At the optPBE-vdW level, hafnium disilicide (C2/c) shows a density of states within about 0.4 eV of the Fermi level of 0.267 states/eV per atom. At the B3LYP level, a neutral H vacancy in VTe2H (R3m) (28-atom cell) shows a calculated widest gap near the Fermi level of 1.194 eV, a calculated gap between filled and empty levels of 1.194 eV, a net spin moment of the cell of 1 μB and a largest spin moment on one atom of 0.513 μB. According to r2SCAN+SOC, neutral tungsten on the molybdenum site (WMo) (site 1 of 4) in Mo5W3 (P4mm) (W-rich limit, 32-atom supercell) (remark: doubtful: it includes the strain energy of another functional's geometry) has a defect formation energy of 0.02 eV. According to DFT (LDA), MoSi2-type AlCr2 has a density of states within about 0.4 eV of the Fermi level of 0.753 states/eV per atom. According to DFT-PBEsol, a (110)-oriented CsCl-type CdDy surface (film 13.1 angstroms in thickness) has a mean distance to the nearest neighbour of 3.188 Å, a distance between the film's outermost nuclei of 10.57 Å and a shortest distance between two atoms of 3.159 Å. At the DFT-PBEsol level, Ni2Pt2W (C2/m) shows a volume of 13.2 Å³/atom. At the DFT-PBEsol level, a (110)-oriented Al4Pd5Mg surface (P4/mmm) (film 8.6 angstroms in thickness) shows a density of states within about 0.2 eV of the Fermi level of 0.404 states/eV per atom. According to HSE12s, a (001)-oriented Ru4YP2 surface (P4_2/mnm) (film 7.5 angstroms in thickness) has a calculated band gap of 0.00 eV. According to DFT-r2SCAN, a chromium-on-iron substitution (CrFe) in FeMn3P2 (Pm) (substitution level 1/4) (remark: doubtful) has a density of states within about 0.4 eV of the Fermi level of 0.535 states/eV per atom, a spin polarisation near the Fermi level of -1.81 %, a net spin moment of the cell of 0.777 μB and a largest spin moment on one atom of 3.604 μB. According to DFT-r2SCAN, a (010)-oriented AlGa5P4As2 surface (Cm) (film 5.8 angstroms in thickness) has an electron affinity of 4.98 eV. According to DFT-HSE06, Ge substituting for Cu in delafossite YCuO2 (R-3m) (1 in 7) (remark: doubtful: the result may have an error that comes from the set-up or the analysis) has a largest spin moment on one atom of 0.089 μB. According to r2SCAN+D3(BJ)-ATM+SOC, a vanadium-on-molybdenum substitution in AlMoTiN (P6_3mc) (substitution level 1/8) has a substitution energy of -1.26 eV.